{"compound": "Ge dangling bond (Ge_3≡Ge•) with added Cl near the GeO2/Ge(001) interface", "system": "1.4 Å into the Ge from interface 2", "method": "HISS", "remark": "one site in one model; the site was built around H, so may be tight; a lower structure may be missing; not checked against measurements", "dissociation energy for release of a free Cl atom, defect charge q = 0 in both initial and final states [eV]": 2.27, "binding energy relative to an isolated Cl atom with the Fermi level at the Ge valence band maximum (positive = bound) [eV]": 2.27, "chlorine binding energy referenced to the free atom for a Fermi level in the middle of the germanium band gap (positive when bound) [eV]": 2.16, "binding energy E_b with respect to a free Cl atom (E_F at the Ge CBM, E_b > 0 if bound) [eV]": 1.69}
{"compound": "reaction Ir(EtCp)(cod)(g) + 13/12 HCHO(g) → Ir(s) + 13/6 cyclo[C(CHCH3)CHCHCHCH](g) + 11/12 CH4(g) + 13/12 H2O(g)", "system": "cod: 1,5-cyclooctadiene", "method": "optB88-vdW//rev-vdW-DF2", "remark": "this method missed its lab check, putting depositions too far uphill", "electronic energy change of the reaction, ΔE [eV]": -0.03, "ΔG at 200 °C with each gas at 1 bar [eV]": -2.09, "ΔG at 300 °C with each gas at 1 bar [eV]": -2.49, "ΔG at 400 °C with each gas at 1 bar [eV]": -2.89}
{"compound": "amorphous gallium zinc oxide with an atomic Ga:Zn ratio of 1:1", "system": "O atom (bonded to 1 Ga and 3 Zn; to 1 Ga and 2 Zn without the defect; 3.16 Å from the defect) at interstitial H (charge -1; as H on metal; nearest metals Zn at 1.6 Å, Zn at 1.6 Å, Ga at 2.7 Å, Ga at 3.0 Å and Ga at 3.4 Å)", "method": "LAK on r2SCAN geometries", "remark": "such values missed their lab check; a learned potential made the glass; usually not the lowest form at this charge; includes a lasting rearrangement of the glass", "¹⁷O quadrupolar coupling constant C_Q [MHz]": 3.24}
{"compound": "gaseous SiFCl3", "system": "name: trichlorofluorosilane", "method": "binary-encounter-Bethe (BEB) theory on G0W0 levels//ωB97X-D3(BJ)", "remark": "not checked against measurements", "total ionization cross section at an incident electron energy of 15 eV [Å²]": 0.963, "total ionization cross section at an incident electron energy of 20 eV [Å²]": 3.83, "total ionization cross section at an incident electron energy of 30 eV [Å²]": 8.13, "total ionization cross section at an incident electron energy of 50 eV [Å²]": 11.9, "total ionization cross section at an incident electron energy of 70 eV [Å²]": 12.7, "total ionization cross section at an incident electron energy of 100 eV [Å²]": 12.5}